DFT results

CeCu2Si2 (I4/mmm, No. 139), (100) slab, 4.0 Å slab | PBEsol | surface energy σ 1.80 J/m^2
KTlCl4 (I4_1/a, No. 88), (001) slab, 15.1 Å slab | PET-OMat-S (machine-learned potential) | surface energy σ 0.06 J/m^2